compound  symmetry  functional  density [g/cm³]  energy above competing phases [meV/atom]  states at Fermi level [per eV per atom]
PrN2  I4/mmm  r2SCAN  6.70  193  0.55